Calculated properties

r2SCAN+rVV10 run on initially bare monoclinic WO3(001), after adsorbing 5.5 HF per nm², reaction HF(g) → HF(surface, split or whole), 1.08 nm² cell (remark: not checked against measurements) finished: mean reaction energy (from zero up to this coverage) = -1.05 eV, mean reaction energy (from 3.7 per nm² up to this coverage) = -1.02 eV
HSE06 ΔSCF run on Al2O3-on-GaN heterostructure with (0001) substrate orientation, Ga atom (bonded to 1 O at 1.85 Å and 2 N at 1.90 to 1.91 Å; 2.3 Å from the defect's centre; 0.6 Å into the GaN from the interface at the Ga face (0001) of GaN) at an N vacancy with added F (charge +2; 1.3 Å into the GaN from the interface at the Ga face (0001) of GaN) in a stack (remark: atoms' shifts narrowly missed their lab check; one small model of the interface; the glass has partly ordered) finished: core-level Ga 2p binding-energy shift (relative to the same atom without the defect) = 1.62 eV
r2SCAN on PBEsol geometries run on W (Im-3m, #229), randomly distributed Mg_W substitutional defects, concentration of 3.0 per 100 host sites finished: rough share of the projected density of states at the Fermi level (on W) = 100 %, rough share of the projected density of states at the Fermi level (on Mg) = 0.0 %
r2SCAN ΔSCF on r2SCAN+rVV10 geometries run on bare anatase TiO2(101), C atom (bonded to H and 2 C; one of 3 alike) of intact adsorbed pyridine, coverage 0.86 per nm² (remark: not checked against measurements) finished: core-level C 1s binding-energy shift (relative to C bonded to H and 2 C in gaseous pyridine, a mean over 3 such atoms) = 0.08 eV, initial-state part of the C 1s shift (relative to C bonded to H and 2 C in gaseous pyridine, a mean over 3 such atoms) = 1.19 eV, final-state (screening) part of the C 1s shift (relative to C bonded to H and 2 C in gaseous pyridine, a mean over 3 such atoms) = -1.11 eV
harmonic transition-state theory on optB88-vdW//rev-vdW-DF2 run on reaction HfCp2Cl2* + H* → HfCpCl2* + CpH* on Hf/N-terminated HfN(100) (remark: the same calculation in rev-vdW-DF2 missed its lab check on barriers; only an estimate, as no saddle converged) finished: log10 of the backward rate constant in s⁻¹ (300 °C, per site at unit coverages) = -3.1
HSE run on N vacancy near the interface of Si3N4 on the polar faces of GaN, 3.7 Å into amorphous Si3N4 from interface 1 (Ga face, (0001), of GaN), site bonded to 3 Si (remark: one site in one model; shallow levels aren't counted; a nearby site is lower; a lower state of another sort isn't counted; the defect moves or rebonds away from this site; includes a wider rearrangement of the stack; probably a metastable form) finished: stable charge with the Fermi level at the VBM of GaN = 3 e
DFT-LDA run on rock-salt SrO with 4 Mg for Sr in 16 formula units, one quasi-random cell, stress-free, space group P1, pseudocubic axes a ≤ b ≤ c (remark: not checked against measurements; includes local shifts around the defects) finished: mean polar displacement of Sr along a = 0.034 Å, mean polar displacement of Sr along b = 0.063 Å, mean polar displacement of Sr along c = 0.033 Å, ionic polarization from formal charges = 13.5 μC/cm²
r2SCAN+rVV10 run on initially bare GaAs(110), after adsorbing 3.0 Cl per nm², 1.35 nm² cell (remark: a rebuilt layer, which a real surface needn't reach; from a provisional projection) finished: mean ICOHP of the intact back bonds to As before the modification (lifted surface Ga bonded to 2 Cl of the added atoms) = -5.55 eV, mean ICOHP of the intact back bonds to As after the modification (lifted surface Ga bonded to 2 Cl of the added atoms) = -4.92 eV
CCSD(T)//ωB97X-D3(BJ) run on Si(CH3)2(N(CH3)2)(OCH3) + CH3OH → Si(CH3)(N(CH3)2)(OCH3)2 + CH4 (gas phase) finished: reaction enthalpy at 298 K = -121.2 kJ/mol
r²SCAN run on Ru (P6_3/mmc, #194), pair of substitutional magnesium (replacing ruthenium) and interstitial oxygen atoms, 96-atom host supercell finished: Mg-O distance (in the most stable configuration found) = 1.79 Å
rev-vdW-DF2 run on HI adsorbed on PF3-precovered Ir(111) with 2.9 PF3 per nm², 1.03 nm² of surface per periodic cell finished: shortest bond from adsorbate I to surface Ir = 2.68 Å, I-H bond length within the adsorbate = 1.66 Å
r2SCAN ΔSCF on r2SCAN+rVV10 geometries run on bare Ge(100), with buckled dimers (p(2×2)), S atom (bonded to 2 C) of intact adsorbed thiophene, coverage 0.78 per nm² (remark: not checked against measurements; less sure, as electrons probably drifted into a level that the hole pulls down) finished: core-level S 2p3/2 binding-energy shift (relative to S bonded to 2 C in gaseous thiophene) = -2.37 eV, final-state (screening) part of the S 2p3/2 shift (relative to S bonded to 2 C in gaseous thiophene) = -2.45 eV